DFT results

r2SCAN molecular dynamics gives one impact of a neutral 25 eV Cl atom on uncovered (-111) face of HfO2 in the monoclinic phase (0° off-normal, 0 K slab, initial line of flight 0.80 Å from O (z = 1.2 Å) and 1.59 Å from Hf (z = 1.2 Å), depth z positive into the slab from the outermost host atom) (remark: one trajectory, not a mean) a kinetic energy of the slab (at 31.2 fs) of 5.12 eV, a kinetic energy of the slab (at 40.4 fs) of 12.28 eV, a kinetic energy of the slab (at 90.2 fs) of 10.57 eV, a kinetic energy of the slab (at 116.6 fs) of 9.07 eV, a kinetic energy of the slab (at 140.2 fs) of 9.77 eV and a kinetic energy of the slab (at 203.8 fs) of 9.73 eV.
r2SCAN molecular dynamics gives one impact of a neutral 42 eV Ar atom on graphite(0001) (incident along the normal, on a line that passes 0.08 Å from C at the top and 1.36 Å from C at the top, slab at 0 K, depths below the host's highest atom, negative above it) (remark: one trajectory, not a mean) a kinetic energy of the slab (at 172.7 fs) of 17.22 eV and a kinetic energy of the slab (at 257.1 fs) of 10.72 eV.
r2SCAN molecular dynamics gives one impact of a neutral 25 eV Ar atom on initially clean buckled-dimer Si(100)-p(2×2) with 13.5 F atoms added per nm² (normally incident, aimed 0.72 Å from F at height 1.0 Å and 1.81 Å from Si at depth 0.2 Å, substrate temperature 0 K, depths relative to the highest substrate atom, negative above it) (remark: one trajectory, not a mean) a kinetic energy of the slab (at 1.2 fs) of 0.00 eV, a kinetic energy of the slab (at 7.1 fs) of 0.00 eV, a kinetic energy of the slab (at 13.1 fs) of 0.05 eV, a kinetic energy of the slab (at 19.6 fs) of 2.08 eV, a kinetic energy of the slab (at 21.1 fs) of 3.46 eV and a kinetic energy of the slab (at 30.2 fs) of 11.79 eV.
r2SCAN molecular dynamics predicts that one impact of a neutral 8 eV He atom on uncovered W(100) substrate (θ = 0° from the surface normal, impact parameter b = 0.77 Å (W, top layer) and 1.23 Å (W, depth 1.5 Å), T_slab = 0 K, depth = 0 at the topmost host atom, negative above) (remark: one trajectory, not a mean) has a kinetic energy of the slab (at 20.1 fs) of 0.33 eV, a kinetic energy of the slab (at 23.9 fs) of 0.35 eV, a kinetic energy of the slab (at 31.1 fs) of 0.34 eV, a kinetic energy of the slab (at 37.9 fs) of 0.30 eV, a kinetic energy of the slab (at 41.3 fs) of 0.28 eV and a kinetic energy of the slab (at 48.1 fs) of 0.23 eV.
r2SCAN molecular dynamics predicts that one impact of a neutral 35 eV Ar atom on uncovered Ru(0001) substrate (arriving at 90° to the surface plane, directed at a point 0.1 Å from the center of the broadest gap among the uppermost atoms, line of approach 1.46 and 1.58 Å from two top ruthenium atoms, target at 0 K, depths beneath the host's outermost atom, negative toward the vacuum) (remark: one trajectory, not a mean) has a kinetic energy of the slab (at 1 fs) of 0.00 eV, a kinetic energy of the slab (at 6 fs) of 0.00 eV, a kinetic energy of the slab (at 11 fs) of 0.00 eV, a kinetic energy of the slab (at 16.1 fs) of 0.01 eV, a kinetic energy of the slab (at 21.3 fs) of 0.08 eV and a kinetic energy of the slab (at 27.5 fs) of 1.68 eV.
r2SCAN molecular dynamics gives one impact of a neutral 50 eV Ar atom on initially bare Cu(111), after adding 9.1 Cl per nm² (incident along the normal, aimed at a point 0.1 Å from the middle of the widest gap between the top atoms, on a line that passes 0.09 Å from Cu 0.5 Å below the top and 1.39 Å from Cu 2.5 Å below the top, slab at 0 K, depths below the host's highest atom, negative above it) (remark: the pseudopotentials make the closest collision's repulsion too high; one trajectory, not a mean) a kinetic energy of the slab (at 140 fs) of 14.86 eV.
r2SCAN molecular dynamics gives one impact of a neutral 14.3 eV Xe atom on uncovered Pt(111) substrate (projectile launched 45° from the normal, aimed to miss one top-layer platinum atom by 1.71 Å and another by 0.47 Å, 0 K substrate, depths taken from the highest host atom, negative above it) (remark: one trajectory, not a mean) a kinetic energy of the slab (at 245.1 fs) of 2.11 eV and a kinetic energy of the slab (at 290 fs) of 2.34 eV.
r2SCAN molecular dynamics gives one impact of a neutral 5 eV Cl atom on monolayer of MoS2 (incident along the normal, on a line that passes 1.44 Å from S at the top and 1.89 Å from S at the top, slab at 0 K, depths below the host's highest atom, negative above it) (remark: one trajectory, not a mean) a kinetic energy of the slab (at 89.7 fs) of 1.93 eV, a kinetic energy of the slab (at 108.2 fs) of 1.36 eV, a kinetic energy of the slab (at 127.2 fs) of 1.13 eV, a kinetic energy of the slab (at 147.3 fs) of 2.03 eV and a kinetic energy of the slab (at 190.8 fs) of 1.59 eV.
r2SCAN molecular dynamics gives one impact of a neutral 25 eV Cl atom on rearranged form of amorphous SiO2 with F (0° off-normal, 0 K slab, initial line of flight 0.56 Å from F (z = 1.4 Å) and 0.92 Å from Si (z = 2.3 Å), depth z positive into the slab from the outermost host atom) (remark: one trajectory, not a mean; a learned potential made the glass) a kinetic energy of the slab (at 0.8 fs) of 0.00 eV, a kinetic energy of the slab (at 6.2 fs) of 0.00 eV, a kinetic energy of the slab (at 11.6 fs) of 0.02 eV, a kinetic energy of the slab (at 17.3 fs) of 1.12 eV, a kinetic energy of the slab (at 20.3 fs) of 4.54 eV and a kinetic energy of the slab (at 26 fs) of 14.41 eV.